Calculated properties

AlTe in R3m by DFT (r2SCAN) → shear modulus μ 12 GPa, modulus of elasticity 29 GPa